Calculated properties

compound  space group  functional  result  measured
CoMn7O8  F-43m  r2SCAN meta-GGA  ρ 4.71 g/cm^3; formation energy with respect to competing phases 58 meV/atom; cohesive energy per atom 4.94 eV per atom  -
Ti2VP3O14  R-3  r2SCAN+U  ρ 2.79 g/cm^3; formation energy with respect to competing phases 42 meV/atom  -
BaTeO4  Pbcn  r2SCAN meta-GGA  ρ 5.29 g/cm^3; formation energy with respect to competing phases -44 meV/atom; cohesive energy per atom 4.56 eV per atom  -
InGa2S4  P1  r2SCAN+rVV10  ρ 3.86 g/cm^3; formation energy with respect to competing phases 36 meV/atom; cohesive energy per atom 3.76 eV per atom  -
Ga3SbO6F2  Cmmm  optB86b-vdW  ρ 5.98 g/cm^3; formation energy with respect to competing phases 1 meV/atom  -
BiAsSe3  R-3  vdW-DF-cx  ρ 6.25 g/cm^3; formation energy with respect to competing phases 107 meV/atom  -
wurtzite-stannite Cu2HgSiS4  -  r2SCAN meta-GGA  ρ 5.23 g/cm^3; formation energy with respect to competing phases -2 meV/atom; cohesive energy per atom 3.59 eV per atom  density 5.218 g/cm³ (wurtz-stannite, 300 K, X-ray)
AgAu3Sc4O8  R-3m  r2SCAN meta-GGA  ρ 7.58 g/cm^3; formation energy with respect to competing phases 10 meV/atom; cohesive energy per atom 5.69 eV per atom  -
Ti4GaGe3Sb3Te  P-4m2  DFT (PBEsol)  ρ 7.29 g/cm^3; formation energy with respect to competing phases 12 meV/atom; total DOS at the Fermi energy 0.49 per eV per atom  -
CsV3O8  P21/m  r2SCAN+rVV10  ρ 4.03 g/cm^3; formation energy with respect to competing phases -21 meV/atom; cohesive energy per atom 5.78 eV per atom  -
Cu3Se8  R-3  r2SCAN meta-GGA  ρ 6.02 g/cm^3; formation energy with respect to competing phases 76 meV/atom; cohesive energy per atom 2.94 eV per atom; total DOS at the Fermi energy 0.77 per eV per atom  -
SrAu2SiS4  I222  r2SCAN meta-GGA  ρ 5.55 g/cm^3; formation energy with respect to competing phases 49 meV/atom; cohesive energy per atom 4.07 eV per atom  -
Cu4HfTe4  I-42m  r2SCAN+rVV10  ρ 7.19 g/cm^3; formation energy with respect to competing phases 54 meV/atom; cohesive energy per atom 4.02 eV per atom  -
Ba2Ta2O7  Immm  r2SCAN meta-GGA  ρ 7.58 g/cm^3; formation energy with respect to competing phases 7 meV/atom; cohesive energy per atom 6.92 eV per atom  -
Ni8Al2Si  Cmmm  r2SCAN meta-GGA  ρ 7.69 g/cm^3; formation energy with respect to competing phases 10 meV/atom; cohesive energy per atom 4.91 eV per atom; total DOS at the Fermi energy 0.56 per eV per atom  -
Ca27PdC26Se9  P3m1  B3LYP  ρ 2.93 g/cm^3  -
La4Si2O8NF  P21  r2SCAN meta-GGA  ρ 5.34 g/cm^3; formation energy with respect to competing phases 86 meV/atom; cohesive energy per atom 6.72 eV per atom  -
Ti3Co4Be7Si  Fm-3m  r2SCAN meta-GGA  ρ 5.00 g/cm^3; cohesive energy per atom 4.67 eV per atom; total DOS at the Fermi energy 0.363 per eV per atom  -
Ba3Sr6In2As6Te3  Aem2  r2SCAN+rVV10  ρ 4.85 g/cm^3; formation energy with respect to competing phases 56 meV/atom; cohesive energy per atom 3.90 eV per atom  -
NiCu2Sn3  P63/mmc  r2SCAN meta-GGA  ρ 8.35 g/cm^3; formation energy with respect to competing phases 11 meV/atom; cohesive energy per atom 3.75 eV per atom; total DOS at the Fermi energy 0.33 per eV per atom  -
Lu5Ag2Sb  I4/mcm  r2SCAN+rVV10  ρ 10.35 g/cm^3; formation energy with respect to competing phases 13 meV/atom; cohesive energy per atom 4.47 eV per atom; total DOS at the Fermi energy 0.75 per eV per atom  -
SrGeN2  I-42d  DFT (PBEsol)  ρ 5.52 g/cm^3; formation energy with respect to competing phases 20 meV/atom  -
LaInN2  R-3m  r2SCAN meta-GGA  ρ 7.60 g/cm^3; formation energy with respect to competing phases 96 meV/atom; cohesive energy per atom 4.69 eV per atom  -
In2Ti4N3  P-3m1  r2SCAN meta-GGA  ρ 6.53 g/cm^3; total DOS at the Fermi energy 0.444 per eV per atom  -